DFT results

crystal & space group & system & theory & remark & result & experimental value \\
\hline
orthorhombic NbV3C4 & Pmm2 & - & r²SCAN & - & density of states within about 0.2 eV of the Fermi energy 0.615 states/eV per atom & - \\
monoclinic Rb2HfCl2I4 & C2/m & - & r²SCAN & - & computed minimum direct band gap 2.743 eV & - \\
rhombohedral CdIn2SnO6 & R3 & +3% axial strain along [1-100] at fixed cross-section & r²SCAN & without LO-TO splitting & highest phonon wavenumber at q = 0 (without LO–TO splitting) 595 cm^-1 & - \\
rhombohedral Mg3ZnSn2O8 & R-3m & - & rigid-ion Morse (force field) & - & frequency of the lowest Γ-point optical mode (negative values denote imaginary frequencies) 137.4 cm^-1 & - \\
orthorhombic HfTaNbC2 & Imm2 & -2% (001) biaxial strain & MS-PBEl & - & computed energy band gap 0.0 eV & - \\
tetragonal ZrCo2Sn & I4/mmm & - & r²SCAN & - & cell length a 4.427 angstrom; c 6.263 angstrom; theoretical density 8.870 g/cm3; mean NN distance 2.711 angstrom; mean Zr–neighbor distance (8 nearest neighbors) 2.711 angstrom & ZrCo2Sn (AlCu2Mn type, Fm-3m): density = 8.99 g/cm³ (X-ray density) \\
ZnRh2In & Fm-3m & on the lattice of FeRh2In & r²SCAN & - & frequency of the lowest Γ-point optical mode (negative values denote imaginary frequencies) 170.4 cm^-1 & - \\
monoclinic NaAgF2 & P21/m & -1% uniaxial deformation along [100] & PBEsol & doubtful & ε_s 11 & - \\
orthorhombic TiTaNi2Al4 & Pmm2 & -2% uniaxial deformation along [001] & EAM (force field) & doubtful: it relaxed to a cell whose proportions differ from the given one's by over 8% & E_strain 1.152 meV per atom; stress along the uniaxial loading direction (positive for tension) -1.234 GPa & - \\
rhombohedral GeIn2Te4 & R-3m & - & rVV10 & - & bulk modulus B 34 GPa & - \\
Al4AsSb3 & P3m1 & - & PBEsol & doubtful: the gap is so narrow that the bands may be inverted & electron effective mass 0.10 m_e & - \\
trigonal InAl5AsSb5 & P3m1 & +3% (11-20) biaxial strain & LDA & - & E_strain 17.99 meV per atom; average in-plane stress (tensile positive) 3.303 GPa & - \\